AcBiCd2O6 (R3, #146) was studied in hybrid DFT (HSE06), where its electron band mass equals 0.29 mₑ.
Au2Cu3In2Ni (Amm2, #38) was studied in MS-PBEl, where its density of states N(E) averaged over approximately E_F ± 0.2 eV equals 0.366 states/eV per atom.
Within N12-SX, S4Te2V2Zr (P-3m1, #164) (on the lattice of Hf2ZrS4Te2) is found to have a highest spin magnetic moment among all atomic sites of 1.541 Bohr magnetons.
Within rMS-RPBEl, Rh5Fe (P4/mmm) (at 5 GPa) (remark: not the ground state) is found to have a net spin moment of 0.45 μ_B/atom.
Within mBEEF, CrSbZr (Pnma, #62) is found to have a net spin moment of 0.00 μ_B/atom.
Ca2Mo2NO5 (P4/mmm, #123) was studied in DFT (PBEsol), where its E_form equals -2.20 eV/atom.
Within DFT (PBEsol), HfPt2S8Sn (C2/m, #12) (C2/m order with 33% unlike pairs) is found to have an E_form of -0.70 eV/atom.
Ni7Si (Fm-3m, #225) (+2.4% uniaxial strain along [111]) was studied in SevenNet-l3i5 (machine-learned potential), where its E_strain equals 5.080 meV atom⁻¹ and its σ_uniaxial (tensile > 0) equals 6.269 GPa.
Ag2PbTe3 (Cmc2_1, #36) was studied in SevenNet-0 (machine-learned potential), where its volume equals 36.4 Å^3/atom.
Within DFT (LDA), HfS4Ta2Te2 (P3m1, #156) is found to have a density of states N(E) averaged over approximately E_F ± 0.2 eV of 0.904 states/eV per atom.
Within hybrid DFT (HSE06), B2Ni4PdPt (Amm2, #38) (+1.6% biaxial strain in the (001) plane) (remark: doubtful: it relaxed to a cell whose proportions differ from the given one's by over 8%) is found to have a volume of 10.5 Å^3/atom.
GePb4Se4Te (R3m, #160) was studied in LAK (remark: doubtful), where its reciprocal of the direction-averaged inverse hole effective mass equals 0.126 mₑ.